Within PBE0@PBE, the (100) surface of KLiZnS2 (I-4m2) (7.8 Å film) is found to have an electron affinity of 2.10 eV.